| compound | case | functional | remark | quadrupole coupling C_Q of ²H [MHz] | field-gradient asymmetry η |
|---|---|---|---|---|---|
| low-density amorphous InGaZnO4 (4.75 g/cm³) | H atom (of a hydroxyl; nearest O at 0.975 and 2.14 Å; its O has Zn at 2.09 Å (which has 4 O), Zn at 2.11 Å (4 O), In at 2.26 Å (6 O)) at interstitial H (charge +1; as a hydroxyl; nearest metals Zn at 2.4 Å, In at 2.5 Å, Zn at 2.6 Å, Ga at 3.3 Å and Ga at 3.7 Å) | LAK on r²SCAN geometries | such values missed their lab check, which had only other elements; a learned potential made the glass | 0.271 | 0.02 |